Calculated properties

crystal & space group & system & functional & remark & result \\
\hline
aqueous cleavage of the Ge-O bond of GeH2(GeH3)-OH (a cluster model of germanium) by OH⁻ & - & 3 additional explicit water molecules, 1 M etchant, associative mechanism & ωB97M-V/C-PCM//B3LYP-D4 & this method missed its lab check & Gibbs free energy of the reactant complex relative to the separated reactants at 25 °C 9.7 kJ mol⁻¹; G(TS1) − G(separated reactants) for Ge–O bond formation with H transfer at 25 °C 33.6 kJ mol⁻¹; ΔG of the adduct intermediate with respect to the separate reactants at 25 °C 23.9 kJ mol⁻¹; G(TS2) − G(separated reactants) for Ge–O bond breaking with H transfer at 25 °C 35.6 kJ mol⁻¹; Gibbs free energy change from the separated reactants to the product complex at 25 °C 9.8 kJ mol⁻¹ \\
substitutional silicon defect (Si_C) near the SiO$_{2}$-on-SiC interface (4H polytype, (1$\bar{1}$00) plane) & - & distance to interface 2 = 0.2 Å, in a-SiO$_{2}$, nearest neighbors 1 × O, 3 × Si & HSE06 & one site in one model; one charge is only metastable; this method missed its lab check & vertical charge transition level (charge -2 to -1) above the valence-band maximum of 4H-SiC 3.16 eV; E$_{relax}$ after vertical transition (-2 → -1) 0.71 eV; total mass-weighted displacement, -1/-2 2.7 amu^½ Å \\
gaseous TeH(NEt2) & - & name: (diethylamido)hydridotellurium & G0W0@ωB97X-D3(BJ)//ωB97X-D3(BJ) & not checked against measurements & binding energy of occupied level 14, counted from the highest, with levels of like energy grouped 23.0 eV; binding energy of occupied level 15, counted from the highest, with levels of like energy grouped 24.4 eV; binding energy of occupied level 16, counted from the highest, with levels of like energy grouped 27.7 eV \\
diamond (carbon) & - & B$_{C}$-S$_{C}$ pair, charge 0, spin 1/2, about Cs symmetry, nucleus: C with 3 C at 1.51 to 1.54 Å and 1 S at 1.76 Å, 1.76 Å from the atom with the most spin & DD-PBE0 on HSE06 geometries & - & carbon-13 contact hyperfine coupling 114 MHz; b(¹³C) (where A∥ = a + 2b) 6.29 MHz; Voronoi spin population of the atom 0.060 electrons \\
amorphous InZnO_x (In/Zn = 1/2) & - & Zn atom (bonded to 3 O and 1 H; to 4 O without the defect; 1.71 Å from the defect) at an O vacancy holding one H (charge +1; as H on metal; the missing O was bonded to 1 In and 3 Zn; nearest metals Zn at 1.7 Å, Zn at 2.0 Å, Zn at 2.3 Å, In at 2.8 Å and In at 3.1 Å) & r²SCAN & such values missed their lab check; a learned potential made the glass; includes a lasting rearrangement of the glass & QCC C_Q for Zn-67 14.3 MHz; η (EFG) 0.75 \\
CO adsorbate on the W-terminated face of bare WC(0001) & - & non-dissociative adsorption, θ = 1.14 nm⁻² & rev-vdW-DF2 & - & shortest C(adsorbate)-W(surface) bond length 1.98 Å \\
tetragonal ordered Mg$_{0.5}$Zn$_{0.5}$Se & P$\bar{4}$m2 & Bi$_{Se}$, ordered structure, atoms exchanged with the bulk elements & rev-vdW-DF2 with HSE06 band edges & not checked against measurements & defect formation energy at mid-gap 3.45 eV; preferred defect charge q with the electron chemical potential at mid-gap 0.00 e \\
amorphous InGaZnO4 of low density (5.53 g/cm³) & - & O atom (neighbours In at 2.16 Å (which has 6 O), Zn at 2.21 Å (5 O), In at 2.24 Å (4 O), In at 2.25 Å (6 O); 3.24 Å from the defect) at an O vacancy holding one H (charge 0; as H on metal; the missing O was bonded to 1 In, 1 Ga and 1 Zn; nearest metals Ga at 1.7 Å, Zn at 2.2 Å, In at 2.6 Å, Zn at 3.1 Å and Zn at 3.5 Å) & HSE06 on r2SCAN geometries & not checked against measurements; a learned potential made the glass; this form is never the stable one in HSE06 & ¹⁷O isotropic hyperfine coupling constant -51.2 MHz; smallest-magnitude principal component of the oxygen-17 hyperfine interaction -38.7 MHz; intermediate-magnitude ¹⁷O A-tensor principal component -38.8 MHz; largest-magnitude ¹⁷O A-tensor principal component -76.0 MHz \\
polar orthorhombic (Pca21) HfO2 with S on 1.56% of the anion sites & - & stress-free, Hf32O63S cell, single domain, axis 1 the long one and 3 along the polarization as counted from fluorite & HSE06 & not checked against measurements & e$_{33}$ -1.43 C/m²; e$_{31}$ -1.85 C/m²; e$_{32}$ -1.46 C/m²; e$_{15}$ -0.31 C/m²; e$_{24}$ 0.57 C/m² \\
[WO(C$_{2}$H$_{3}$O$_{2}$)(OH)$_{2}$(H$_{2}$O)$_{2}$] (solvent: water) & - & distorted octahedral, doublet, ligand bound by 1 carboxyl O; ligand, in any protonation state: acetate & B3LYP-D4/C-PCM with no outer waters & - & O–H bond length of the H with the most positive partial charge 0.972 Å; zero-point energy 342.2 kJ mol⁻¹; number of atoms coordinated to W 6 \\
added Co atom in a-Ta$_{3}$N$_{5}$ & - & charge +2 e, most stable site in each amorphous cell, cell-averaged & r²SCAN & a learned potential made the glass & q$_{Bader}$(Co) 1.11 e; net magnetic moment (spin) 2 μB \\
dangling bond on an N atom bonded to three Ga, near the Si$_{3}$N$_{4}$–GaN(1$\bar{1}$00) interface & - & in the GaN, 0.8 Å away from interface 1 & TASK & one site in one model; the carrier is trapped on other atoms nearby; the same calculation in HSE06 failed its lab check on Si and SiC & +1/0 CTL relative to the GaN VBM 0.43 eV; 0/-1 CTL relative to the GaN VBM 1.23 eV \\
BaTiO$_{3}$ (perovskite, 8 f.u. cell, 1 Sr in place of Ba, 1 Hf in place of Ti) & - & single SQS cell, stress σ = 0, SG R3m, pseudocubic setting with a ≤ b ≤ c & LDA & not checked against measurements; the cell is polar, so this may be a frozen ferroelectric's response; includes local shifts around the defects & P$_{ionic}$ from formal oxidation states 17.5 μC cm⁻² \\
Si2N2O & Cmc21 & Al on Si's site next to P on Si's site, charge -1, spin 1/2, about C1 symmetry, nucleus: O with 1 P at 1.61 Å and 1 Al at 1.78 Å, 1.61 Å from the atom with the most spin & HSE06 & this charge is never the stable one & spin-up minus spin-down p occupation in the atom's PAW sphere 0.144 electrons \\
cassiterite (stannic oxide) & - & Os$_{Sn}$, total spin moment of 1 μB in the +3 charge state and 0 μB in the +2 charge state & r2SCAN + one-dimensional multiphonon theory with HSE06 coupling & one charge would lose its carrier to a band; the carrier changes its orbital on the way; other routes probably dominate; such values missed their lab check badly, and real capture can be far faster & direct MPE electron capture cross section at 300 K (initial charge +3) 3.1e-22 cm² \\
gaseous TaOBr & - & name: bromooxotantalum & binary-encounter-Bethe (BEB) theory on G0W0 levels//ωB97X-D3(BJ) & not checked against measurements; a ground state's spin is unsure & total electron ionization cross section at 10 eV 0.369 Å²; total electron ionization cross section at 12 eV 0.993 Å²; total electron ionization cross section at 15 eV 2.88 Å²; total electron ionization cross section at 20 eV 5.56 Å²; total electron ionization cross section at 30 eV 8.66 Å²; total electron ionization cross section at 50 eV 10.8 Å² \\